DFT results

Q: What does transition-state theory on optB88-vdW//r2SCAN+rVV10 give for the reaction [C5H7O2]* + Ru(dmpd)2 → dmpd* + [C5H7O2]Ru(dmpd) (Ru(dmpd)2 = bis(2,4-dimethylpentadienyl)ruthenium) at a full inhibitor layer of acetylacetone (enol) (bound by Hacac + NH2* → C5H7O2* + NH3; 3.4 per nm²) on a-Si3N4 surface bearing 4.3 NH2 groups and 4.3 NH groups per nm² (1.16 nm² slab cell, gas phase at 10 Pa) (remark: not checked against measurements; from a constrained structure, not a true saddle; its edge-sharing tetrahedra may be unusually reactive; one patch of a glass that a learned potential made; the final products' energy is unknown; the slab has a lower form; with estimated vibrations)?
A: The lg(r_net / s⁻¹) per site, competing pathways excluded, T = 150 °C is -84.6, the lg(r_net / s⁻¹) per site, competing pathways excluded, T = 250 °C is -68.9 and the lg(r_net / s⁻¹) per site, competing pathways excluded, T = 350 °C is -58.1.

Task: estimate the transition-state theory on rev-vdW-DF2//r2SCAN+rVV10 result for the reaction O-[C3H9Si]* + HfCl4 → O-HfCl3* + [C3H9Si]Cl at a full inhibitor layer of (dimethylamino)trimethylsilane (bound by SiMe3(NMe2) + H* → SiC3H9* + C2H7N; 2.5 per nm²) on disordered RuO2 on Ru(0001) with an OH density of 3.8 nm⁻² (ruthenium native-oxide model) (1.57 nm² slab cell, gas phase at 10 Pa) (remark: not checked against measurements; its electronic state is in doubt; one patch of a glass that a learned potential made; with estimated vibrations).
Answer: lg(r_net / s⁻¹) per site, competing pathways excluded, T = 150 °C -28.9, lg(r_net / s⁻¹) per site, competing pathways excluded, T = 250 °C -23.8 and lg(r_net / s⁻¹) per site, competing pathways excluded, T = 350 °C -20.2

Q: What does transition-state theory on optB88-vdW//r2SCAN+rVV10 give for the reaction [C5H6O2]H* + Ru(EtCp)(dmpd) → [C5H6O2]Ru(EtCp)* + Hdmpd (Ru(EtCp)(dmpd) = (2,4-dimethylpentadienyl)(ethylcyclopentadienyl)ruthenium) at a full inhibitor layer of acetylacetone (enol) (bound by Hacac → C5H7O2* + ½ H2; 2.5 per nm²), less one molecule per cell, on clean Ru(0001) (1.57 nm² slab cell, gas phase at 10 Pa) (remark: not checked against measurements; the product can fall back, so it assumes a further step that takes 1 s; with estimated vibrations)?
A: The lg(r_net / s⁻¹) per site, competing pathways excluded, T = 150 °C is -13.5, the lg(r_net / s⁻¹) per site, competing pathways excluded, T = 250 °C is -13.6 and the lg(r_net / s⁻¹) per site, competing pathways excluded, T = 350 °C is -12.1.

Task: estimate the transition-state theory on r2SCAN+rVV10 result for the reaction Hf(NMe2)4 → HfC8H24N4(H)* (in which the surface's O-H bond parts, with what it took from the surface in brackets; Hf(NMe2)4 = tetrakis(dimethylamido)hafnium) at a full inhibitor layer of bis(dimethylamino)dimethylsilane (bound by SiMe2(NMe2)2 + H* → SiC4H12N* + C2H7N; 1.7 per nm²) on amorphous HfO2 with 6.7 OH per nm² (1.19 nm² cell, gas at 10 Pa) (remark: not checked against measurements; a product has no bond to the surface, and might desorb; one patch of a glass that a learned potential made; the product can fall back, so it assumes a further step that takes 1 s; with estimated vibrations).
Answer: lg(r_net / s⁻¹) per site, competing pathways excluded, T = 150 °C -18.9, lg(r_net / s⁻¹) per site, competing pathways excluded, T = 250 °C -19.3 and lg(r_net / s⁻¹) per site, competing pathways excluded, T = 350 °C -19.5

Task: estimate the transition-state theory on optB88-vdW//r2SCAN+rVV10 result for the reaction [C4H10O3P]H* + HfCp2Me2 → [C4H10O3P]Hf(C5H5)2Me* + CH4 (HfCp2Me2 = bis(cyclopentadienyl)dimethylhafnium) at a full inhibitor layer of butylphosphonic acid (bound by BuPO3H2 → PC4H10O3* + ½ H2; 5.4 per nm²) on bare W(110) (1.48 nm² cell, gas at 10 Pa) (remark: not checked against measurements; from a constrained structure, not a true saddle; the final products' energy is unknown; with estimated vibrations).
Answer: lg(r_net / s⁻¹) per site, competing pathways excluded, T = 150 °C -53.0, lg(r_net / s⁻¹) per site, competing pathways excluded, T = 250 °C -43.6 and lg(r_net / s⁻¹) per site, competing pathways excluded, T = 350 °C -37.2

Task: estimate the transition-state theory on rev-vdW-DF2//r2SCAN+rVV10 result for the reaction MoO2Cl* + H2 → MoHO2* + HCl on TiN(111), with a full layer of O in the places of the next N, and H on one O in three, carrying the product of O-H* + MoO2Cl2 → O-MoO2Cl* + HCl (0.93 nm² cell, gas at 10 Pa) (remark: not checked against measurements; a structure isn't fully relaxed; includes a surface proton's move; with estimated vibrations).
Answer: lg(r_net / s⁻¹) per site, competing pathways excluded, T = 150 °C -16.7, lg(r_net / s⁻¹) per site, competing pathways excluded, T = 250 °C -13.0, lg(r_net / s⁻¹) per site, competing pathways excluded, T = 350 °C -10.5 and lg(r_net / s⁻¹) per site, competing pathways excluded, T = 450 °C -8.6

Task: estimate the transition-state theory on rev-vdW-DF2//r2SCAN+rVV10 result for the reaction O-H* + Ru(EtCp)(NC4H4) → O-Ru(EtCp)* + pyrrole (Ru(EtCp)(NC4H4) = (ethylcyclopentadienyl)(pyrrolyl)ruthenium) on non-crystalline SiO2 with 4.1 surface OH groups per square nanometer (1.45 nm² slab cell, gas phase at 10 Pa) (remark: this method missed its lab check on sticking probabilities; a lower path may exist; an upper limit; one patch of a glass that a learned potential made; the slab has a lower form).
Answer: lg(r_net / s⁻¹) per site, competing pathways excluded, T = 150 °C -4.3, lg(r_net / s⁻¹) per site, competing pathways excluded, T = 250 °C -1.5, lg(r_net / s⁻¹) per site, competing pathways excluded, T = 350 °C -0.7 and lg(r_net / s⁻¹) per site, competing pathways excluded, T = 450 °C -0.2

Task: estimate the transition-state theory on r2SCAN+rVV10 result for the reaction HfCl4 → HfCl3* + Cl* on bare TiC(100) (1.21 nm² cell, gas at 10 Pa) (remark: this method missed its lab check on sticking probabilities; the product can fall back, so it assumes a further step that takes 1 s).
Answer: lg(r_net / s⁻¹) per site, competing pathways excluded, T = 150 °C -17.7, lg(r_net / s⁻¹) per site, competing pathways excluded, T = 250 °C -14.1, lg(r_net / s⁻¹) per site, competing pathways excluded, T = 350 °C -11.6 and lg(r_net / s⁻¹) per site, competing pathways excluded, T = 450 °C -9.8

Q: What does transition-state theory on ωB97M-V//r2SCAN+rVV10 give for the reaction Ru(tmm)(CO)3 → Ru(tmm)(CO)2* + CO (Ru(tmm)(CO)3 = tricarbonyl(trimethylenemethane)ruthenium) at a full inhibitor layer of aniline (bound by aniline + OH* → C6H6N* + H2O; 2.3 per nm²), less one molecule per cell, on hydroxylated monoclinic ZrO2(-111) facet bearing 4.5 bridging OH groups per square nanometer (1.33 nm² slab cell, gas phase at 10 Pa) (remark: not checked against measurements; an unconfirmed saddle; with estimated vibrations)?
A: The lg(r_net / s⁻¹) per site, competing pathways excluded, T = 150 °C is -9.2, the lg(r_net / s⁻¹) per site, competing pathways excluded, T = 250 °C is -7.3 and the lg(r_net / s⁻¹) per site, competing pathways excluded, T = 350 °C is -6.1.

Task: estimate the transition-state theory on rev-vdW-DF2//r2SCAN+rVV10 result for the reaction C6H17N2Si* + H2O → SiMe2(NMe2)2 + OH* at a full inhibitor layer of bis(dimethylamino)dimethylsilane (bound by SiMe2(NMe2)2 → SiC6H17N2* + ½ H2; 0.7 per nm²) on clean Co(0001) (1.47 nm² slab cell, gas phase at 10 Pa) (remark: r2SCAN+rVV10 missed its lab check on layers' densities and losses).
Answer: lg(r_net / s⁻¹) per site, competing pathways excluded, T = 150 °C -6.3, lg(r_net / s⁻¹) per site, competing pathways excluded, T = 250 °C -4.9, lg(r_net / s⁻¹) per site, competing pathways excluded, T = 350 °C -4.0 and lg(r_net / s⁻¹) per site, competing pathways excluded, T = 450 °C -3.3

Q: What does transition-state theory on optB88-vdW//r2SCAN+rVV10 give for the reaction OH* + BuSH → SBu* + H2O (BuSH = butanethiol) on non-crystalline InGaZnO4 with 6.9 surface OH groups per square nanometer (1.16 nm² slab cell, gas phase at 10 Pa) (remark: r2SCAN+rVV10 missed its lab check on sticking probabilities; one patch of a glass that a learned potential made; the slab has a lower form)?
A: The lg(r_net / s⁻¹) per site, competing pathways excluded, T = 150 °C is 4.4, the lg(r_net / s⁻¹) per site, competing pathways excluded, T = 250 °C is 4.2, the lg(r_net / s⁻¹) per site, competing pathways excluded, T = 350 °C is 3.7 and the lg(r_net / s⁻¹) per site, competing pathways excluded, T = 450 °C is 3.1.

Q: What does transition-state theory on rev-vdW-DF2//r2SCAN+rVV10 give for the reaction Ru(EtCp)2 → Ru(EtCp)* + EtCp* (Ru(EtCp)2 = bis(ethylcyclopentadienyl)ruthenium) at a full inhibitor layer of benzenethiol (bound by PhSH → C6H5S* + ½ H2; 5.4 per nm²), less one molecule per cell, on clean Cu(111) (1.48 nm² slab cell, gas phase at 10 Pa) (remark: not checked against measurements; a surface atom is drawn up, over an unknown barrier; from a constrained structure, not a true saddle; the final products' energy is unknown; with estimated vibrations)?
A: The lg(r_net / s⁻¹) per site, competing pathways excluded, T = 150 °C is -38.9, the lg(r_net / s⁻¹) per site, competing pathways excluded, T = 250 °C is -31.6 and the lg(r_net / s⁻¹) per site, competing pathways excluded, T = 350 °C is -26.5.

Q: What does transition-state theory on optB88-vdW//r2SCAN+rVV10 give for the reaction [O]* + Mo(CO)6 → [O]Mo(CO)5* + CO at a full inhibitor layer of pivalic acid (bound by tBuCOOH → C5H9O* + O* + ½ H2; 2.6 per nm²) on clean Mo(110) (1.54 nm² slab cell, gas phase at 10 Pa) (remark: not checked against measurements; no saddle was found; the product can fall back, so it assumes a further step that takes 1 s; the products lie above the transition state; with estimated vibrations)?
A: The lg(r_net / s⁻¹) per site, competing pathways excluded, T = 150 °C is -22.2, the lg(r_net / s⁻¹) per site, competing pathways excluded, T = 250 °C is -17.5 and the lg(r_net / s⁻¹) per site, competing pathways excluded, T = 350 °C is -14.3.

Q: What does transition-state theory on r2SCAN+rVV10 give for the reaction O-H* + AlMe3 → O-AlMe2* + CH4 (AlMe3 = trimethylaluminium) at a full inhibitor layer of acetic acid (bound by AcOH + OH* → C2H3O2* + H2O; 5.4 per nm²) on non-crystalline Al2O3 with 7.2 surface OH groups per square nanometer (1.11 nm² slab cell, gas phase at 10 Pa) (remark: not checked against measurements; from a constrained structure, not a true saddle; one patch of a glass that a learned potential made; the reference layer relaxed to a lower form; the slab has a lower form; with estimated vibrations)?
A: The lg(r_net / s⁻¹) per site, competing pathways excluded, T = 150 °C is -2.4, the lg(r_net / s⁻¹) per site, competing pathways excluded, T = 250 °C is -1.4 and the lg(r_net / s⁻¹) per site, competing pathways excluded, T = 350 °C is -1.4.

Task: estimate the transition-state theory on rev-vdW-DF2//r2SCAN+rVV10 result for the reaction C4H9S* → C4H8 + SH* at a full inhibitor layer of butanethiol (bound by BuSH + OH* → C4H9S* + H2O; 5.6 per nm²) on Cu2O(100) with 5.6 bridging OH per nm² (a model of copper's native oxide) (1.43 nm² cell) (remark: r2SCAN+rVV10 missed its lab check on layers' densities and losses).
Answer: lg(r_net / s⁻¹) per site, competing pathways excluded, T = 150 °C -14.6, lg(r_net / s⁻¹) per site, competing pathways excluded, T = 250 °C -9.3, lg(r_net / s⁻¹) per site, competing pathways excluded, T = 350 °C -5.7 and lg(r_net / s⁻¹) per site, competing pathways excluded, T = 450 °C -3.1

Q: What does transition-state theory on ωB97M-V//r2SCAN+rVV10 give for the reaction [C4H9S]* + Ru(tmm)(CO)3 → [C4H9S]Ru(tmm)(CO)2* + CO (Ru(tmm)(CO)3 = tricarbonyl(trimethylenemethane)ruthenium) at a full inhibitor layer of butanethiol (bound by BuSH + OH* → C4H9S* + H2O; 2.7 per nm²), less one molecule per cell, on non-crystalline TiO2 with 4.1 surface OH groups per square nanometer (1.46 nm² slab cell, gas phase at 10 Pa) (remark: not checked against measurements; from a constrained structure, not a true saddle; one patch of a glass that a learned potential made; with estimated vibrations)?
A: The lg(r_net / s⁻¹) per site, competing pathways excluded, T = 150 °C is -5.4, the lg(r_net / s⁻¹) per site, competing pathways excluded, T = 250 °C is -4.5 and the lg(r_net / s⁻¹) per site, competing pathways excluded, T = 350 °C is -3.8.

Q: What does transition-state theory on optB88-vdW//r2SCAN+rVV10 give for the reaction BuSH → SBu* + H* (by S-H scission, opening one of the surface's Si-Si bonds; BuSH = butanethiol) on Si(110) slab with one H adsorbed on each Si atom of the top layer (1.25 nm² slab cell, gas phase at 10 Pa) (remark: r2SCAN+rVV10 missed its lab check on sticking probabilities; the product can fall back, so it assumes a further step that takes 1 s)?
A: The lg(r_net / s⁻¹) per site, competing pathways excluded, T = 150 °C is -14.7, the lg(r_net / s⁻¹) per site, competing pathways excluded, T = 250 °C is -12.1, the lg(r_net / s⁻¹) per site, competing pathways excluded, T = 350 °C is -10.5 and the lg(r_net / s⁻¹) per site, competing pathways excluded, T = 450 °C is -10.6.

Task: estimate the transition-state theory on optB88-vdW//r2SCAN+rVV10 result for the reaction O-H* + Hf(NMe2)4 → O-Hf(NMe2)3* + HNMe2 (Hf(NMe2)4 = tetrakis(dimethylamido)hafnium) at a full inhibitor layer of trimethoxy(propyl)silane (bound by Si(nPr)(OMe)3 + H* → SiC5H13O2* + CH4O; 1.6 per nm²) on non-crystalline Ta2O5 with 4.7 surface OH groups per square nanometer (1.27 nm² slab cell, gas phase at 10 Pa) (remark: not checked against measurements; one patch of a glass that a learned potential made; other bonds change too; the slab has a lower form; with estimated vibrations).
Answer: lg(r_net / s⁻¹) per site, competing pathways excluded, T = 150 °C 4.1, lg(r_net / s⁻¹) per site, competing pathways excluded, T = 250 °C 4.1 and lg(r_net / s⁻¹) per site, competing pathways excluded, T = 350 °C 3.8

Q: What does transition-state theory on HSE06-D3(BJ)//r2SCAN+rVV10 give for the reaction O-H* + MoO2(acac)2 → O-MoO(OH)(acac)2* (MoO2(acac)2 = bis(acetylacetonato)dioxomolybdenum) on amorphous MoO3 surface bearing 4.1 OH groups per square nanometer, a model of the native oxide on Mo metal (1.46 nm² slab cell, gas phase at 10 Pa) (remark: r2SCAN+rVV10 missed its lab check on sticking probabilities; an upper limit; from a constrained structure, not a true saddle; one patch of a glass that a learned potential made; the product can fall back, so it assumes a further step that takes 1 s; with estimated vibrations)?
A: The lg(r_net / s⁻¹) per site, competing pathways excluded, T = 150 °C is -14.5, the lg(r_net / s⁻¹) per site, competing pathways excluded, T = 250 °C is -12.3, the lg(r_net / s⁻¹) per site, competing pathways excluded, T = 350 °C is -12.7 and the lg(r_net / s⁻¹) per site, competing pathways excluded, T = 450 °C is -13.3.

Task: estimate the transition-state theory on optB88-vdW//r2SCAN+rVV10 result for the reaction C3H9OSi* + H* → C3H10OSi at a full inhibitor layer of (dimethylamino)trimethylsilane (bound by SiMe3(NMe2) + H* → SiC3H9* + C2H7N; 2.7 per nm²) on native oxide of tungsten, modeled as amorphous WO3 with 4.1 OH per nm² (surface cell area 1.46 nm²) (remark: r2SCAN+rVV10 missed its lab check on layers' densities and losses; no saddle was found; one patch of a glass that a learned potential made; the loss may only thin the layer).
Answer: lg(r_net / s⁻¹) per site, competing pathways excluded, T = 150 °C -12.2, lg(r_net / s⁻¹) per site, competing pathways excluded, T = 250 °C -6.2, lg(r_net / s⁻¹) per site, competing pathways excluded, T = 350 °C -2.1 and lg(r_net / s⁻¹) per site, competing pathways excluded, T = 450 °C 0.8

Task: estimate the transition-state theory on r2SCAN+rVV10 result for the reaction HfCl4 → HfCl3* + Cl* at a full inhibitor layer of aniline (bound by aniline → C6H6N* + ½ H2; 4.3 per nm²), less one molecule per cell, on bare NiAl(110) slab (0.92 nm² slab cell, gas phase at 10 Pa) (remark: not checked against measurements; from a constrained structure, not a true saddle; the product can fall back, so it assumes a further step that takes 1 s; the top may be a constrained point on the way into the layer; with estimated vibrations).
Answer: lg(r_net / s⁻¹) per site, competing pathways excluded, T = 150 °C -5.7, lg(r_net / s⁻¹) per site, competing pathways excluded, T = 250 °C -7.0 and lg(r_net / s⁻¹) per site, competing pathways excluded, T = 350 °C -7.9

Q: What does transition-state theory on optB88-vdW//r2SCAN+rVV10 give for the reaction aniline → NHPh* + H* (by N-H scission, opening one of the surface's Si-N bonds) on amorphous Si2N2O with surface coverages of 1.7 nm⁻² for NH2, 3.4 nm⁻² for OH and 3.4 nm⁻² for NH (1.18 nm² slab cell, gas phase at 10 Pa) (remark: r2SCAN+rVV10 missed its lab check on sticking probabilities; its edge-sharing tetrahedra may be unusually reactive; one patch of a glass that a learned potential made; the product can fall back, so it assumes a further step that takes 1 s; the slab has a lower form; with estimated vibrations)?
A: The lg(r_net / s⁻¹) per site, competing pathways excluded, T = 150 °C is -9.9, the lg(r_net / s⁻¹) per site, competing pathways excluded, T = 250 °C is -8.2, the lg(r_net / s⁻¹) per site, competing pathways excluded, T = 350 °C is -7.5 and the lg(r_net / s⁻¹) per site, competing pathways excluded, T = 450 °C is -8.2.